First-principles data

rutile germania, interstitial Br (Br_i) diffusion, path: the lowest for long-range travel along one line, charge +1 by r2SCAN meta-GGA (remark: not checked against measurements) => lowest principal value of the saddle's elastic dipole less the ground state's orientation average (positive if it expands the crystal) -12.7 eV, middle principal value of the saddle's elastic dipole less the ground state's orientation average (positive if it expands the crystal) -0.9 eV, highest principal value of the saddle's elastic dipole less the ground state's orientation average (positive if it expands the crystal) 8.9 eV
fluorite calcium fluoride, diffusion of the Al_Ca-V_Ca complex, path: the lowest for long-range travel, charge -1 by r2SCAN meta-GGA (remark: a rival form or path lies close; not checked against measurements) => lowest principal value of the saddle's elastic dipole less the ground state's orientation average (positive if it expands the crystal) -6.4 eV, middle principal value of the saddle's elastic dipole less the ground state's orientation average (positive if it expands the crystal) 3.2 eV, highest principal value of the saddle's elastic dipole less the ground state's orientation average (positive if it expands the crystal) 13.0 eV
wurtzite beryllia, interstitial Zn (Zn_i) diffusion, path: the lowest for long-range travel within one plane, charge 0 by r2SCAN meta-GGA (remark: a rival form or path lies close; not checked against measurements) => lowest principal value of the saddle's elastic dipole less the ground state's orientation average (positive if it expands the crystal) -2.6 eV, middle principal value of the saddle's elastic dipole less the ground state's orientation average (positive if it expands the crystal) 2.4 eV, highest principal value of the saddle's elastic dipole less the ground state's orientation average (positive if it expands the crystal) 7.8 eV
θ-Al2O3 (space group C2/m), Hf migration by the vacancy mechanism, path: the lowest for long-range travel along one line, on Al's site, paired with a vacancy of Al, charge -2 by DFT (PBEsol) (remark: a rival form or path lies close; not checked against measurements) => lowest principal value of the saddle's elastic dipole less the ground state's orientation average (positive if it expands the crystal) -5.3 eV, middle principal value of the saddle's elastic dipole less the ground state's orientation average (positive if it expands the crystal) 0.6 eV, highest principal value of the saddle's elastic dipole less the ground state's orientation average (positive if it expands the crystal) 4.0 eV
zircon-type ZrSiO4, interstitial In (In_i) diffusion, path: the lowest for long-range travel along one line, charge +1 by DFT (PBEsol) (remark: not checked against measurements) => lowest principal value of the saddle's elastic dipole less the ground state's orientation average (positive if it expands the crystal) -2.1 eV, middle principal value of the saddle's elastic dipole less the ground state's orientation average (positive if it expands the crystal) -0.2 eV, highest principal value of the saddle's elastic dipole less the ground state's orientation average (positive if it expands the crystal) 1.9 eV
W (tungsten), diffusion of the Nb_W-V_W complex, path: the lowest for long-range travel by DFT (PBEsol) (remark: this method missed its lab check) => lowest principal value of the saddle's elastic dipole less the ground state's orientation average (positive if it expands the crystal) -4.9 eV, middle principal value of the saddle's elastic dipole less the ground state's orientation average (positive if it expands the crystal) 4.1 eV, highest principal value of the saddle's elastic dipole less the ground state's orientation average (positive if it expands the crystal) 4.6 eV
cubic scandia, interstitial Cl (Cl_i) diffusion, path: the lowest for long-range travel, charge +1 by r2SCAN meta-GGA (remark: a rival form or path lies close; not checked against measurements) => lowest principal value of the saddle's elastic dipole less the ground state's orientation average (positive if it expands the crystal) -12.7 eV, middle principal value of the saddle's elastic dipole less the ground state's orientation average (positive if it expands the crystal) -9.8 eV, highest principal value of the saddle's elastic dipole less the ground state's orientation average (positive if it expands the crystal) 8.0 eV